compound	space group	system	theory	Debye characteristic temperature from elastic data [K]
RbKNaSb	P-3m1	-	DFT (r2SCAN)	177.8
Zn3HgSe4	Pmm2	-	DFT-PBEsol	228.5
KYS2	R-3m	on the lattice of KLaS2	DFT (r2SCAN)	307.5
BiAlO3	P21/m	-	GAM	322.6